DFT results

| Formula | Symmetry | Method | Result |
|---|---|---|---|
| RbK2I3 | P-3m1 | vdW-DF2 | elastic stiffness c13 10.03 GPa; elastic stiffness c33 17.12 GPa; elastic stiffness c44 10.31 GPa; Poisson's ratio (Hill) 0.283; isotropic aggregate VP 2.567 km/s; polycrystalline shear wave velocity 1.411 km/s |
| TaRh2Cu | P4/mmm | DFT-PBEsol | elastic stiffness c13 217.8 GPa; elastic stiffness c33 370.1 GPa; elastic stiffness c44 146.8 GPa; isotropically averaged Drude plasma energy 3.367 eV; ħω_p,ab 3.484 eV; ħω_p,c 3.122 eV |
| PbMg₂S₃ | P-3m1 | DFT-PBEsol | elastic stiffness c13 48.27 GPa; elastic stiffness c33 130.0 GPa; elastic stiffness c44 49.07 GPa; Poisson's ratio (Hill) 0.258; isotropic aggregate VP 5.088 km/s; polycrystalline shear wave velocity 2.906 km/s |
| AlAuS₂ | R-3m | DFT-PBEsol | elastic stiffness c13 55.60 GPa; elastic stiffness c33 352.1 GPa; elastic stiffness c44 12.70 GPa; Poisson's ratio (Hill) 0.341; isotropic aggregate VP 4.504 km/s; polycrystalline shear wave velocity 2.213 km/s |